DFT results

Q: What does DFT-r2SCAN give for monoclinic Ba4Y3LuO10 (Cm)?
A: The enthalpy of formation is -3.36 eV/atom.

Q: What does TM give for ZnCd3Te4 (P3m1)?
A: The enthalpy of formation is -0.32 eV/atom.

Task: estimate the PET-OMat-S (machine-learned potential) result for delta-Pd2Al3.
Answer: enthalpy of formation -0.78 eV/atom

Task: estimate the DFT-HSE06 result for YZr2Pt2Rh (I4mm).
Answer: enthalpy of formation -1.11 eV/atom